DFT results

rev-vdW-DF2//r²SCAN+rVV10 run on hydroxylated wurtzite ZnO(0001), with 5.6 bridging OH per nm², reaction O-H* + InCp → O-In* + CpH (first ligand exchange), 1.08 nm² cell (remark: not checked against measurements; the polar slab has an unscreened field) finished: overall reaction energy, from separated reactants to separated products = -0.04 eV, ΔE_rxn from the separated reactants to the adsorbed products, prior to desorption = -0.39 eV, desorption energy of the gaseous product = 0.36 eV